DFT results

Within GGA-PBEsol, a neutral Se vacancy (site 3 of 6) in a sheet of Bi3SbSe6 (20-atom cell) is found to have a geometric thickness (center to center of the outermost atoms) of 6.889 angstrom, an average outward displacement of the defect's nearest neighbors of -0.125 angstrom and a max. displacement of host atoms of 0.262 angstrom.